Calculated properties

formula	space group	system	observed	method	remark	vacuum work function [eV]
AlCr₄(110)	I4/m	9.0-Å-thick slab	-	HSE03	-	3.91
Ti₃Sc(001)	Pmmn	10.4-Å-thick slab	-	PBEsol	-	3.44
Pd₂YbSi(010)	Pnma	10.3-Å-thick slab	-	optPBE-vdW	-	4.05
AlSc₅Mg₄(110)	P4/mmm	9.9-Å-thick slab	-	r2SCAN	-	3.90
Mg2HfPt3	P-3m1	(10-10) surface, 3.9 Å film	-	rev-vdW-DF2	-	3.87
In₅PAs₄(100)	I4/mmm	4.0-Å-thick slab	-	r2SCAN+SOC	-	4.72
Au5Cu4	-	(001) film, about 7 Å thick, with Li for the outermost Au	-	r2SCAN	doubtful	3.29
Mo₂C(010)	Pnnm	7.8-Å-thick slab	Mo2C (phase not stated): work function = 4.74 eV	HSE06	-	3.64
AlIn₄Ti₅(101)	P4/mmm	11.6-Å-thick slab	-	r2SCAN	-	3.66
AlZr₂Si₂(010)	C2/c	10.4-Å-thick slab	-	optB88-vdW	-	3.66
RhYPO(100)	P4/nmm	7.8-Å-thick slab	-	r2SCAN+rVV10	-	4.11
AlCu₅Ni₂Pt₂(100)	C2	4.2-Å-thick slab	-	r2SCAN	-	5.00